First-principles data

HSE run on Ca4SnGeTe6 (C2/m, monoclinic) (remark: doubtful: the cell and its end members may not have kept one structure) finished: Ca2SnTe3–Ca2GeTe3 mixing energy (Immm endmembers as reference) = 0.580 meV atom⁻¹